Calculated properties

LiZn<sub>3</sub>Ga (Cmcm); r2SCAN; mass density: 6.02 g/cm3; E<sub>compound</sub> − E<sub>competing</sub> phases: 51 meV atom⁻¹; cohesive energy (E<sub>coh</sub>): 1.89 eV per atom; electronic DOS g(E<sub>F</sub>): 0.18 per eV per atom
Ba<sub>2</sub>YBiO<sub>6</sub> (R-3); r2SCAN; mass density: 7.00 g/cm3; E<sub>compound</sub> − E<sub>competing</sub> phases: -92 meV atom⁻¹; cohesive energy (E<sub>coh</sub>): 5.43 eV per atom
Ca2Pt7InP3 (I-4m2); r2SCAN; mass density: 12.31 g/cm3; E<sub>compound</sub> − E<sub>competing</sub> phases: -33 meV atom⁻¹; cohesive energy (E<sub>coh</sub>): 5.29 eV per atom; electronic DOS g(E<sub>F</sub>): 0.31 per eV per atom
Ca<sub>3</sub>Mn<sub>2</sub>Ir<sub>2</sub>O<sub>12</sub> (P1); r2SCAN; mass density: 6.34 g/cm3; E<sub>compound</sub> − E<sub>competing</sub> phases: 103 meV atom⁻¹; cohesive energy (E<sub>coh</sub>): 5.18 eV per atom; electronic DOS g(E<sub>F</sub>): 0.22 per eV per atom
Ba<sub>3</sub>OSe<sub>2</sub> (C2/c); r²SCAN+rVV10; mass density: 5.00 g/cm3; E<sub>compound</sub> − E<sub>competing</sub> phases: 71 meV atom⁻¹; cohesive energy (E<sub>coh</sub>): 4.96 eV per atom
YZr4Ru5 (P4/mmm); r2SCAN; mass density: 8.95 g/cm3; E<sub>compound</sub> − E<sub>competing</sub> phases: -5 meV atom⁻¹; cohesive energy (E<sub>coh</sub>): 6.50 eV per atom; electronic DOS g(E<sub>F</sub>): 0.26 per eV per atom
Mg7In8MoF40 (P-1); r²SCAN0; mass density: 4.38 g/cm3; E<sub>compound</sub> − E<sub>competing</sub> phases: 68 meV atom⁻¹
ZrGa (Fm-3m); r2SCAN; mass density: 6.46 g/cm3; cohesive energy (E<sub>coh</sub>): 4.64 eV per atom; electronic DOS g(E<sub>F</sub>): 0.666 per eV per atom